First-principles data

formula	space group	method	remark	result
Ru3Al2Si3	P-1	r²SCAN with spin–orbit coupling	-	band gap Eg including spin-orbit coupling (r2SCAN) 0.19 eV
PdSn4As2	C2/m	r²SCAN+rVV10	-	Fermi-level density of states g(EF) in the presence of SOC 0.24 per eV per atom
C18H18CuN8O16	P-1	r²SCAN+rVV10	-	spin splitting between the valence band edges 0.21 eV; opposite-spin conduction band edge above the CBM 0.30 eV
Cd(NH3)2F2	C2/m	r²SCAN+rVV10	-	Vzz at the F nucleus -3.31 ×10²¹ V/m²; η of the EFG at F 0.66
RuIrZnSn	F-43m	r2SCAN	-	DOS at the Fermi level 0.26 per eV per atom
brüggenite (Ca(IO3)2·H2O)	-	r2SCAN	-	bulk modulus B 35 GPa
Zr5Mn4Pd	P4/mmm	r2SCAN	-	average Bader volume per Zr atom 17.3 Å3; average Bader volume per Mn atom 20.1 Å3; average Bader volume per Pd atom 22.0 Å3
Sc2IrPt	Fm-3m	r2SCAN	-	unscreened Drude plasma energy 6.51 eV; first (lowest) plasmon energy 12.15 eV; −ε1/ε2 at 633 nm 1.1; opaque-surface solar absorptance α_sol 35 %; T_vis of a 10 nm film 55 %; average interband ε₂ between 800 and 2500 nm 28
(H6IO6)(HSO4)	P-1	r²SCAN+rVV10	-	energy above the convex hull 37 meV per atom; cohesive energy 3.52 eV atom⁻¹; D_calc 2.91 g/cm^3; formation energy E_f calculated with spin–orbit coupling (SOC) -0.913 eV atom⁻¹
MnPtSb6	C2/m	r²SCAN+rVV10	-	nearest-neighbour bond length d(Mn–Sb) 2.65 Å; nearest-neighbour bond length d(Pt–Sb) 2.68 Å
La3Ga	Pm-3m	r2SCAN	metallic, and in good metals electrons carry most of the heat	ratio of bulk modulus to shear modulus 2.45; longitudinal sound velocity vL 3.08 km/s; transverse acoustic velocity 1.58 km/s; mean sound velocity vm 1.77 km/s; θD 170 K; minimum lattice thermal conductivity 0.36 W/(m K)
AgGeCl3	R3c	r²SCAN+rVV10	-	in-plane (ab) electron effective mass 1.2 mₑ; c-axis electron effective mass 0.82 mₑ
Ba3Pd4In2	C2/m	r2SCAN	-	imaginary dielectric function ε2 (interband only) at 0.5 eV 63; imaginary dielectric function ε2 (interband only) at 0.75 eV 42; imaginary dielectric function ε2 (interband only) at 1 eV 30; imaginary dielectric function ε2 (interband only) at 1.25 eV 20; imaginary dielectric function ε2 (interband only) at 1.5 eV 15; imaginary dielectric function ε2 (interband only) at 2 eV 12
SrAg2MnV2O8	C2/c	r²SCAN+U	-	ratio of bulk modulus to shear modulus 2.70; longitudinal sound velocity vL 4.10 km/s; transverse acoustic velocity 2.04 km/s; mean sound velocity vm 2.29 km/s; θD 286 K; minimum lattice thermal conductivity 0.80 W/(m K)
Sc4Ir2Pt	R-3m	r2SCAN	-	CIELAB lightness L* 81; a* (CIELAB colour) -4; CIELAB b* (+ yellow, − blue) 16; CIELAB chroma C* 16
La3Rh2Si3	Cmcm	r2SCAN	-	DOS at the Fermi level 0.64 per eV per atom
Ac3NpP2N8	P-3m1	r2SCAN	-	bulk modulus B 152 GPa
Sc6CoCu	I4/mmm	r2SCAN	-	average Bader volume per Sc atom 18.7 Å3; average Bader volume per Co atom 27.6 Å3; average Bader volume per Cu atom 25.8 Å3
BiHfSe	C2/m	r²SCAN+rVV10	-	Vzz at the Bi nucleus -55.0 ×10²¹ V/m²; η of the EFG at Bi 0.18; modulus of the bismuth nuclear quadrupole coupling e²Qq/h 561 MHz; max. NQR freq. (Bi) 93.3 MHz; Vzz at the Hf nucleus 11.3 ×10²¹ V/m²; η of the EFG at Hf 0.09
HfTi3Mn8	P3m1	r2SCAN	-	Fermi-level density of states g(EF) in the presence of SOC 0.54 per eV per atom; E_coh with spin-orbit coupling 3.96 eV atom⁻¹
TlS2O6F2	P-3	r²SCAN+rVV10	-	formation energy per atom -1.45 eV atom⁻¹
LaNiSb	P63mc	r2SCAN	-	formation energy per atom -0.97 eV atom⁻¹
LiPr2(CN2)2F3	C2/c	r²SCAN shifted to the HSE06 gap	4f levels left out	optical absorption edge at 1 μm⁻¹ (direct transitions only) 5.47 eV; calculated absorption onset relative to the band gap 0.51 eV; optical absorption edge at 10 μm⁻¹ (direct transitions only) 5.74 eV; direct optical absorption coefficient α at λ = 589 nm 0.00 per μm; η_max of an ideal 0.5 μm thick solar cell (direct transitions only) 0.0 %
ZnWN2	P6_3mc	r2SCAN	-	ratio of bulk modulus to shear modulus 2.02; longitudinal sound velocity vL 6.40 km/s; transverse acoustic velocity 3.50 km/s; mean sound velocity vm 3.90 km/s; θD 530 K; minimum lattice thermal conductivity 1.5 W/(m K)
Cs3VO2(SO4)2	P2/c	HSE06	-	calculated bandgap energy 4.86 eV
WCrFeAl	F-43m	r2SCAN	-	Fermi-level density of states g(EF) in the presence of SOC 0.49 per eV per atom; E_coh with spin-orbit coupling 4.77 eV atom⁻¹
Li4TeO5	P-1	r2SCAN	-	average Bader volume per Li atom 3.0 Å3; average Bader volume per Te atom 8.4 Å3; average Bader volume per O atom 14.2 Å3
BaSr2Ag9	R-3m	r2SCAN	-	ρλ along the worst axis 24.3 ×10⁻¹⁶ Ω m²
CsFeOsO6	P312	r²SCAN+U	-	energy above the convex hull 124 meV per atom; D_calc 5.05 g/cm^3; formation energy E_f calculated with spin–orbit coupling (SOC) -1.388 eV atom⁻¹
DyCuSn	P6_3mc	r2SCAN	-	Fermi-level density of states g(EF) in the presence of SOC 0.12 per eV per atom
Pb6O4(BO3)(NO3)	Pmmn	r²SCAN+rVV10 shifted to the HSE06 gap	-	static index of refraction (electronic only) 2.13; high-frequency dielectric constant 4.52; 589 nm refractive index 2.20; long-wavelength Δn 0.135; 589 nm birefringence 0.158; Abbe value 20
C13H9CoNO5	Imma	r²SCAN+rVV10	-	a-axis hole effective mass 3.8 mₑ